First-principles data

| formula | space group | theory | result |
|---|---|---|---|
| AlB2-type ZrB2 | P6/mmm | DFT-PBE | electronic density of states near the Fermi level (within about 0.4 eV) 0.095 states/eV per atom |
| PbSb2O6-type CaSb₂O₆ | No. 162 | PET-OMAD-S (machine-learned potential) | orientation-averaged phonon thermal conductivity at 300 K 10.37 W/m-K; κph(300 K) perpendicular to the c axis 13.26 W/m-K; κph ∥ c at 300 K 4.574 W/m-K; directionally averaged lattice thermal conductivity at 300 K without isotope scattering 10.47 W/m-K |